Formula & System & Method & Remark & Result \\
\hline
an isolated pair of neutral Y and Cd atoms & lowest electronic state found, spin-unrestricted & scalar-relativistic LDA & unlike r2SCAN's & number of unpaired electrons (nα − nβ) at r = 0.4 Å 1; number of unpaired electrons (nα − nβ) at r = 0.8 Å 1; number of unpaired electrons (nα − nβ) at r = 0.9 Å 1; number of unpaired electrons (nα − nβ) at r = 2.6 Å 1 \\
pair of neutral Si atoms in vacuum & lowest electronic state found, unrestricted calculation & scalar-relativistic r2SCAN & spin-contaminated, so the true ground state's may differ & number of unpaired electrons (nα − nβ) at r = 0.125 Å 0.00; number of unpaired electrons (nα − nβ) at r = 0.3 Å 2; number of unpaired electrons (nα − nβ) at r = 0.35 Å 2; number of unpaired electrons (nα − nβ) at r = 0.5 Å 0.00 \\